Si substituting for Al at the Σ5 (310)[001] symmetric tilt grain boundary in IrAl with the CsCl structure, one solute per 0.85 nm² of boundary area
functional: r²SCAN
remark: not checked against measurements
segregation energy from a substitutional site in bulk IrAl (negative if bound) (most stable site): -0.80 eV

clean MgO(100) surface, surface O atom (bonded to C of the adsorbate; 3.5 Å above the adsorbate-free surface's top heavy atom) beside reacted CF2 (split into CO (with O from the slab, on Mg) and 2 × F (on Mg)), adsorbate coverage of 0.71 per nm²
functional: r2SCAN+rVV10
remark: other products may be lower
bond length O-C (to the adsorbate): 1.13 Å

Ru(0001), with a quarter layer of O in hcp hollows (2×2), N atom (bonded to 2 C and Hf, and to Ru of the surface) of intact adsorbed HfCp(NMe2)3, coverage 0.99 per nm²
functional: r2SCAN ΔSCF on r2SCAN+rVV10 geometries
remark: not checked against measurements
core-level N 1s binding-energy shift (relative to N bonded to 2 C and Hf in gaseous HfCp(NMe2)3, after adding the adsorbate-free surface's work function): 0.29 eV
initial-state part of the N 1s shift (relative to N bonded to 2 C and Hf in gaseous HfCp(NMe2)3, after adding the adsorbate-free surface's work function): 2.66 eV
final-state (screening) part of the N 1s shift (relative to N bonded to 2 C and Hf in gaseous HfCp(NMe2)3, after adding the adsorbate-free surface's work function): -2.37 eV

an isolated pair of neutral He and Li atoms, lowest electronic state found, positive if the Li end is positive
functional: scalar-relativistic r2SCAN
dipole moment (0.25 Å apart): 1.21 D
dipole moment (0.3 Å apart): 0.33 D
dipole moment (0.35 Å apart): -0.15 D
dipole moment (0.4 Å apart): -0.53 D
dipole moment (0.45 Å apart): -0.88 D
dipole moment (0.5 Å apart): -1.19 D